Suzuki-type Li6FeCl8 / LDA / E_f: -1.77 eV per atom
Mo7W (space group Im-3m), -3% uniaxial strain along [001], other dimensions held / MACE-MPA-0 (machine-learned potential) / strain energy per atom: 24.73 meV/atom / σ (uniaxial, tension positive): -17.18 GPa
La6CoNi6Al16 (space group #225) / PBE / magnetization M: 0.00 Bohr magnetons per atom
Pt3Ir5Si8 (space group Cm), on the lattice of Pt3Ni5Si8 / LDA / N(E) within ~0.4 eV of EF: 0.202 states/eV per atom
As2S3 (space group #12), on the lattice of As2Se3 / PBE+D3(BJ) (remark: doubtful) / electron band mass: 0.20 m0
Zr3SiO8 (space group R-3m), on the lattice of Zr3TiO8 / PBEsol / mean NN distance: 2.068 Å / avg. NN distance at the Si site (8 neighbors): 2.035 Å
Ti2N2ClBr (space group #25), +0.75% biaxial strain in the (001) plane / MACE-MPA-0+D3(BJ) (machine-learned potential) / strain energy per atom: 1.250 meV/atom / average in-plane normal stress (+ tensile, − compressive): 1.537 GPa
Ti2CdPb (space group #47) / r2SCAN+rVV10 / lowest q = 0 optical phonon frequency ν_opt (minus sign if imaginary): 72.02 cm-1
B1 KF / revPBE+D3(BJ) / electron band mass: 0.56 m0
BaSrNb2O6 (space group #123), at 5 GPa / PBEsol / calculated Eg: 0.00 eV
defect chalcopyrite CdGa2Te4 / WC / E_f: -0.33 eV per atom
Ga2Al2B3As7 (space group #119), at 10 GPa / PBEsol / V/N: 17.0 A^3/atom